Calculated properties

compound	space group	theory	result
BaSr6Zn2	C2/m	DFT-r2SCAN	11 component of the elastic stiffness tensor in Voigt notation 29.6 GPa; 12 component of the elastic stiffness tensor in Voigt notation 8.0 GPa; 13 component of the elastic stiffness tensor in Voigt notation 6.6 GPa; 22 component of the elastic stiffness tensor in Voigt notation 32.4 GPa; 23 component of the elastic stiffness tensor in Voigt notation 5.3 GPa; 33 component of the elastic stiffness tensor in Voigt notation 29.8 GPa
AsBa2InPd6	R-3m	DFT-r2SCAN	E_f -0.67 eV/atom
CoTaZn2	P4mm	DFT-r2SCAN	interband contribution to ε2 at 0.5 eV 29; interband contribution to ε2 at 0.75 eV 41; interband contribution to ε2 at 1 eV 40; interband contribution to ε2 at 1.25 eV 31; interband contribution to ε2 at 1.5 eV 24; interband contribution to ε2 at 2 eV 22
AlCl7S	Pc	r2SCAN+rVV10	E_f -1.05 eV/atom
Mn2FePt8	C2/m	DFT-r2SCAN	ρλ figure of merit along the worst transport axis 20.8 ×10⁻¹⁶ Ω m²; degree of spin polarization of the current 27 %
AgCl6Pu	R-3	r2SCAN+U	E_f -1.39 eV/atom
AuLa4Rh2	I-42d	DFT-r2SCAN	density of electronic states at εF 0.95 per eV per atom
O4PuZn	Pnc2	DFT-r2SCAN	V/N 12.7 Å³ per atom
LaRu3Si2	P6/mmm	DFT-r2SCAN	ρλ figure of merit along the worst transport axis 51.6 ×10⁻¹⁶ Ω m²
Au3O6Sc	P-1	DFT-r2SCAN	hole effective mass at 6° from [1−1−1] 1.7 m_0; hole effective mass at 16° from [01−1] 1.9 m_0; hole effective mass at 22 degrees from the crystallographic a direction 3.4 m_0
K6TiF12	R-3	DFT-r2SCAN	minimum titanium–fluorine bond distance d_min 1.88 Å; minimum F–F interatomic distance 2.34 Å; minimum potassium–fluorine bond distance d_min 2.56 Å
B5LaMgO10	P21/c	DFT-r2SCAN	first-order pressure coefficient of the electronic gap 54.8 meV/GPa; computed hydrostatic deformation potential of the gap (dE_g/dlnV) -8.36 eV; computed slope of the minimum direct gap vs. ln(V/V0) -8.44 eV; bulk modulus 152 GPa